formula, system, theory, remark, result
"B in place of Si at the interface of SiO2 on Si(001), rough model", 1.69×10¹⁴ per cm², r2SCAN, a nearly equal site gives another shift; energies inside the insulator are largely the cost of charging the slab; an idealized interface; this method failed its lab check, "energy on the substitutional site in the interior of Si relative to the main interface site 0.02 eV; energy for Si-site substitution in the sixth atomic plane of Si with respect to the main interfacial site 0.03 eV; energy for Si-site substitution in the third atomic layer of Si with respect to the main interfacial site 0.09 eV; substitutional impurity energy in the second atomic plane of silicon, referenced to the principal interface site 0.00 eV; relative energy when substituting for Si in the first Si atomic layer (main interface site = 0) 0.36 eV; relative energy (Si site in bulk-like SiO2 vs. main interface site) 3.26 eV"
"Mo dopant on the interfacial Co site of the CoSi2(001)/Si(001) contact, sevenfold interface structure", areal density 1.69 × 10¹⁴ cm⁻², r2SCAN, another sort of site lies lower; the contact is strongly strained; a lone dopant may differ; an idealized interface; this method failed its lab check, "E_rel of an interstitial in bulk Si vs. the main interface site 2.21 eV; impurity energy on the Co sublattice in the first atomic plane of CoSi2, referenced to the principal interfacial site 0.00 eV; energy on the Co site in the third CoSi2 atomic layer relative to the main interface site 0.33 eV; energy of an interstitial at the interface relative to the main interface site -0.07 eV; relative energy (Co site in bulk-like CoSi2 vs. main interface site) 0.88 eV; energy of the interstitial configuration in the interior of the CoSi2 layer, measured from the primary interface site -0.03 eV"